Calculated properties

compound; space group; case; theory; remark; result
tetragonal CaPt3Si; I4mm; -; r2SCAN+SOC; -; computed band gap 0.00 eV
CaCd3O4; Cmmm; -; DFT (PBEsol); -; volume 13.1 Å³ per atom
LaY4Au; P4/mmm; -; optB86b-vdW; -; computed band gap 0.00 eV
γ-Nb4N3; I4/mmm; -; DFT (r2SCAN); -; volume 11.9 Å³ per atom
Sc2Te; P63mc; -; DFT (PBEsol); -; volume 25.3 Å³ per atom
orthorhombic NiSi2P3; Imm2; +2% strain applied along the [100] axis; MACE-MPA-0 (machine-learned potential); -; "energy relative to the unstrained cell 1.570 meV/atom; uniaxial stress, positive in tension 1.468 GPa"
HfTi2O; Cmmm; -; DFT (r2SCAN); -; energy of formation -1.56 eV per atom
rhombohedral Zr2InC; R-3m; -; TM; -; computed band gap 0.00 eV
rhombohedral AlRhF6; R-3; -; DFT (PBEsol); -; static permittivity 5.2
hexagonal ScCo3B2; P6/mmm; -; r2SCAN+rVV10; -; density of states within about 0.2 eV of the Fermi level 0.498 states/eV per atom
Li2SnGeSe3S; Cm; -; mBJ; -; computed band gap 1.99 eV
cubic LiCu2Si; Fm-3m; -; DFT (PBEsol); -; resistivity at 300 K 5.2 μΩ cm
tetragonal WO3; P4/nmm; shear strain of +1.5% between the [001] and [110] directions; hybrid DFT (HSE06); -; "mean distance to the nearest neighbour 1.807 Å; shortest distance from O to its first shell of neighbours 1.725 Å; longest distance from O to its first shell of neighbours 1.889 Å"
orthorhombic CaZnSi; Imma; in the CaAlSi lattice; rVV10; -; computed band gap 0.00 eV
tetragonal CaPbSe2; P4/mmm; -; DFT (r2SCAN); -; volume 28.0 Å³ per atom
MnCuZn6; P4/mmm; +2% biaxial strain in the (001) plane; hybrid DFT (HSE06); doubtful; "spin polarisation near the Fermi level -11.64 %; energy relative to the unstrained cell 1.998 meV/atom"
orthorhombic HfNbNiSi3; Amm2; -; hybrid DFT (HSE06); -; energy of formation -0.49 eV per atom
orthorhombic HfTi2GeO8; Cmmm; in the HfSn2GeO8 lattice; HSE03; -; computed band gap 3.00 eV
cubic Hf3ZrN; Pm-3m; -; DFT (LDA); -; "density of states within about 0.2 eV of the Fermi level 0.781 states/eV per atom; shear modulus (Hill average) 90.66 GPa; Young's modulus (Hill average) 230.4 GPa; elastic constant C11 267.2 GPa; elastic constant C12 117.5 GPa; elastic constant C44 103.0 GPa"
orthorhombic Sc2Pd2AgAu; Amm2; -; DFT (PBEsol); -; density of states within about 0.2 eV of the Fermi level 0.601 states/eV per atom
rhombohedral Cd2Mg2SeTe3; R3m; -; hybrid DFT (HSE06); -; computed smallest direct gap 1.643 eV
tetragonal FeRh2In; P4/mmm; under 3 GPa; TASK; -; net moment 1.17 μB per atom
tetragonal MgLi2SnTe4; I-4; -; PET-OMAD-S (machine-learned potential); without LO-TO splitting; top optical phonon 333 cm⁻¹
La2YF3Br6; C2/m; -; r2SCAN+D3(BJ); -; "density 4.104 g/cm³; mean distance to the nearest neighbour 2.545 Å; lattice constant a 6.304 Å; lattice constant b 12.28 Å; lattice constant c 9.886 Å; β of the conventional cell 107.2 °"